DFT results

PBEsol gives PbSn2Ca3Te6 (C2/m, #12) (+1% biaxial strain parallel to (001), zero out-of-plane strain) an energy relative to the unstrained structure of 2.101 meV atom⁻¹ and a mean biaxial stress (tension positive) of 1.036 GPa. rVV10 predicts that ordered InSe0.75S0.25 (R3m, #160) (-1% uniaxial deformation along [11-20]) has an energy relative to the unstrained structure of 0.486 meV atom⁻¹ and a stress along the uniaxial loading direction (positive for tension) of -0.528 GPa. MACE-MPA-0 (machine-learned potential) predicts that Zn3AgKO4 (Cm, #8) ((010)-plane biaxial strain: +2.4%) has an energy relative to the unstrained structure of 6.625 meV atom⁻¹ and a mean biaxial stress (tension positive) of 3.001 GPa. PBEsol predicts that ordered W0.5Mo0.5O3 (R3m, #160) (-1% uniaxial deformation along [0001]) has an energy relative to the unstrained structure of 0.642 meV atom⁻¹ and a stress along the uniaxial loading direction (positive for tension) of -1.477 GPa. PBEsol gives orthorhombic BeSiN2 ((001)-plane biaxial strain: -0.8%) an energy relative to the unstrained structure of 1.973 meV atom⁻¹ and a mean biaxial stress (tension positive) of -4.813 GPa. PET-MAD-S 1.6 (machine-learned potential) predicts that MgSe (P42/mnm, #136) (+1.12% shear deformation between [001] and [110]) has an energy relative to the unstrained structure of 0.174 meV atom⁻¹ and a shear stress σ_s of 0.169 GPa. Buckingham (force field) predicts that anatase TiO2 (I41/amd) (+0.5% uniaxial strain along [110]) has an energy relative to the unstrained structure of 0.141 meV atom⁻¹ and a stress along the uniaxial loading direction (positive for tension) of 0.800 GPa. r2SCAN predicts that AlN (F-43m) (+2.4% shear strain between [001] and [110]) has an energy relative to the unstrained structure of 3.684 meV atom⁻¹ and a shear stress σ_s of 4.717 GPa.